Simulation summary

Compound	Symmetry	Case	Functional	Remark	Workfunction [eV]
MgTa4Rh5	P4/mmm	(101) surface, 11.4 Å film	r2SCAN+SOC	-	4.1
In2BiTe	Cmcm	(001) surface, 12.3 Å film	DFT-PBEsol	-	4.1
La₃GeN	-	film with its surfaces parallel to the (100) planes, about 10 Å thick (on the ordered crystal's own axes)	HSE12s	doubtful: this k-mesh is coarse for a metal	2.0
WTa₂Ge₃Si₃	C2	(001) surface plane, 19.8 Å film	DFT-HSE06	-	4.2
InCuAg₃	Pnma	(100) surface plane, 13.9 Å film	DFT-r2SCAN	-	4.3
Sc2Ru3Al	Cmmm	(100) surface, 10.8 Å film	MS-B86bl	-	4.2
AlWTaTi	P4mm	(110) surface plane, 11.5 Å film	optB88-vdW	-	5.0
Ni₇PdFe₄	P-1	(001) surface plane, 12.3 Å film	DFT-r2SCAN	-	5.0
Zn₃CuNb₂	P6₃/mmc	(10-10) surface plane, 13.0 Å film	r2SCAN+rVV10	-	3.9
ZnHfMg	-	film with its surfaces parallel to the (100) planes, about 8 Å thick, with Ca for the outermost Mg	HSE12s	-	3.3
AgAuLaGe₂	I-4m2	(100) surface plane, 4.4 Å film	HISS	doubtful	4.0
CoPd2	I4/mmm	(001) surface, 11.1 Å film	SOGGA	-	4.9
NiCoGe	-	film with its surfaces parallel to the (10-10) planes, about 11 Å thick (on the ordered crystal's own axes)	DFT (LDA)	-	5.2
platinum silicide	-	film with its surfaces parallel to the (101) planes, about 8 Å thick, with Ni for the outermost Pt	optB86b-vdW	-	4.7
Ag₃Au	C2/m	(010) surface plane, 5.7 Å film	r2SCAN+D3(BJ)	-	4.3
In₂GeTe₆	C2/c	(010) surface plane, 13.4 Å film	vdW-DF2	-	5.0